At the DD-PBE0 on HSE06 geometries level, Mn substituting for B (MnB) in zincblende boron nitride (charge 0, spin 2, about D2d symmetry, nucleus: B with 4 N at 1.50 to 1.58 Å, 2.63 Å from the atom with the most spin, mean of 4 alike) (remark: the ground state is unsure) shows a ¹¹B isotropic HFCC of 2.43 MHz, a ¹¹B anisotropic hyperfine constant b (A∥ = a + 2b) of 1.25 MHz, a ¹¹B quadrupolar coupling constant C$_Q$ of 0.32 MHz and a Voronoi spin population of the atom of 0.015 electrons.